Crystal, System, Theory, Remark, Result
"Si0.5Ge0.5(100) decorated with OH on each dimer's Si atom and H on its Ge atom, zigzag along the row", "band of the bend of GeH bonded to three Si (2 modes per cell) at the reacting site after the step O-H* + MoO2Cl2 → O-MoO2Cl* + HCl, 1.2 nm² per periodic cell", r²SCAN+rVV10, not checked against measurements; one random arrangement of the alloy; the product may have lower forms, "infrared intensity (per cell, field normal to the surface) 0.3 km/mol"
Si(111)–CH3 at 100% coverage of the Si atop sites, "band of the Si-C stretch of CH3 bonded to Si (9 modes per cell), 1.2 nm² per periodic cell", GGA-PBEsol, not checked against measurements, "infrared intensity (per cell, field normal to the surface) 23 km/mol"
(101) surface of α-cristobalite SiO2 with 4.9 Q³ silanols/nm², "band of the Si-O stretch of OH bonded to Si (mixed with the motion of the slab's own bonds; the higher in wavenumber of 2 such; one mode per cell) at the reacting site before the step O-HfCl3* + H2O2 → O-HfCl2(OOH)* + HCl (earlier: HfCl4 binds at O-H and loses Cl as HCl), 1.6 nm² per periodic cell", GGA-PBEsol, "not checked against measurements; rough, from few k-points", "infrared intensity (per cell, summed over both in-plane directions) 140 km/mol"
bare Ru(0001) surface, "band of the scissor of CH2 bonded to N and Ru (mixed with the umbrella of CH3 bonded to N; one mode per cell) at the reacting site after the step NMe2* → MeN=CH2* + H* (earlier: NMe2 is adsorbed alone), 1.0 nm² per periodic cell", GGA-PBEsol, not checked against measurements; the product may have lower forms, "infrared intensity (per cell, field normal to the surface) 3.2 km/mol"